Calculated properties

hybrid DFT (HSE06) gives V_N in GaN (charge 0, spin 1/2, about Cs symmetry, nucleus: Ga with 3 N at 1.95 to 1.96 Å, with the most spin) a quadrupole coupling eQVzz/h of ⁶⁹Ga of 27.5 MHz, a field-gradient asymmetry η of 0.55, a net spin on the atom (in its Voronoi cell) of 0.158 electrons, a net s spin on the atom (in its PAW sphere) of 0.039 electrons, a net p spin on the atom (in its PAW sphere) of 0.049 electrons and a net d spin on the atom (in its PAW sphere) of 0.007 electrons.